Computed values

According to HISS, Cr3Te4 [R-3] (on the lattice of Mo3Te4) has a density of electronic states g(E) within roughly 0.4 eV on either side of the Fermi level of 0.263 states/eV per atom.

According to rev-vdW-DF2, gamma-manganese sulfide (spins up-up-down-down) has a largest single-site spin moment (m_max) of 4.213 μ_B and an energy difference ΔE with respect to the FM-initialised solution of -120.2 meV per Mn atom. Measurements on MnS (wurtzite, P63mc) find an ordered moment of 5 μB (for Mn).

At the HSE06 level, NbMoTi2O8 [C222] shows a total magnetic moment per atom of 0.2 Bohr magnetons per atom.

According to PBEsol, KNaCdSnS4 [C2] has an E_f of -0.8 eV atom⁻¹.

At the SevenNet-l3i5 (machine-learned potential) level, Rb3TeO3F3 [R3] shows a C44 of 15.77 GPa, a VRH Poisson's ratio of 0.328, a polycrystalline longitudinal sound velocity of 3.348 km s⁻¹, a polycrystalline transverse sound velocity of 1.696 km s⁻¹ and a Debye temperature from elastic constants of 208.4 K.

At the TM level, PtNi3Si2 [P-6m2] (at 3 GPa) shows a volume of 12 Å³ per atom.

According to HISS, KIrS2 [P-3m1] has a volume of 20 Å³ per atom.

At the DSH level, C6H8N2 [P21/c] (at 3 GPa) shows a calculated energy band gap of 5.3 eV.

At the SCAN+rVV10 level, titanium tritelluride (TiTe3) [P4/mmm] (+2% biaxial strain in the (110) plane) shows a volume of 29 Å³ per atom.

According to PBEsol, Pt7Ir [Fm-3m] has a volume of 15 Å³ per atom.

At the AM05 level, NbMoRuCo [F-43m] (+2.4% uniaxial strain along [111], other dimensions held) shows a density of electronic states g(E) within roughly 0.2 eV on either side of the Fermi level of 1.629 states/eV per atom, an average Fermi velocity of 1.772 10⁵ m/s, a DOS spin polarization near EF of -28.24 % and a largest single-site spin moment (m_max) of 0.637 μ_B.

According to HSE06, BaCa3Ge4O12 [Pm] (-2.4% biaxial strain in the (100) plane) has a calculated energy band gap of 3.3 eV.

At the PBEsol level, strontium tungstate (SrWO4) [P2/c] shows a unit-cell edge length a of 5.405 Å, a b of 5.790 Å, a cell parameter along the c axis of 5.332 Å, a volumetric mass density of 6.706 g/cm³, a ⟨dNN⟩ of 1.945 Å and a β (conventional cell) of 95.36 degrees. In the lab, SrWO4 (scheelite, I41/a) shows a density of 6.35 g/cm³ (calculated from X-ray cell).

At the HSE06 level, ZrNb5C4 [P3m1] shows a density of electronic states g(E) within roughly 0.2 eV on either side of the Fermi level of 0.416 states/eV per atom.

According to SevenNet-l3i5 (machine-learned potential), NiPd5Si3 [I-4m2] (-1% uniaxial strain along [100]) has an E_strained − E_unstrained of 0.566 meV atom⁻¹ and a uniaxial stress (+ tensile, − compressive) of -1.169 GPa.

At the PBEsol level, Fe7Ni [Pmmm] (+2% biaxial strain in the (100) plane) shows a longest center-to-vertex distance in the Ni coordination polyhedron of 2.453 Å and a strain perpendicular to the (100) plane of -2.313 %.